Simulation summary

formula, space group, system, functional, remark, result
Pb3Hg4STe6, R3m, on the lattice of Cd3Hg4STe6, hybrid DFT (HSE06), "doubtful: a control may not isolate what it is meant to, or may not be quite as described", calculated band gap 0.4 eV
Zr5SSe9, P3m1, "-3% biaxial strain in the (0001) plane, other dimensions held", rVV10, -, calculated band gap 0.0 eV
Mg3S2Se, P63mc, -, revTPSS, -, calculated band gap 3.2 eV
PbGd2NiO5, Immm, -, DFT (PBEsol), -, atomic volume 13 Å³ per atom
MgLaNi2As2, P-3m1, -, DFT (r2SCAN), -, D(E) averaged from about 0.2 eV below to about 0.2 eV above E_F 0.490 states/eV per atom
WSO6, -, 2D sheet, DFT (PBEsol), -, formation enthalpy -1.4 eV atom⁻¹
Mg2ZnGe2O7, P-421m, -, DFT (r2SCAN), -, formation enthalpy -2.0 eV atom⁻¹
ZrPt4Se8Te2, P3m1, -, r2SCAN+D3(BJ), -, formation enthalpy -0.6 eV atom⁻¹